{"formula": "half-Heusler YPdSb", "sg": "F-43m", "xc": "HSE", "E_form [eV per atom]": -1.38}
{"formula": "hexagonal ThTlInF6", "sg": "P-6", "xc": "SevenNet-l3i5 (machine-learned potential)", "E_form [eV per atom]": -3.12}